Within DFT-r2SCAN, the (111) surface of pyrochlore La2Hf2O7 (Fd-3m) is found to have a γ_surf of 1.2 J m⁻².